First-principles data

r2SCAN gives GdMo2BeB5 (#194) a shear modulus of 203 GPa and a Young's modulus of 473 GPa.

r²SCAN+rVV10 predicts that Lu4I5Cl7 (C2) has a density of 3.71 g/cm³, an energy above competing phases of 50 meV/atom and a cohesive energy of 4.29 eV/atom.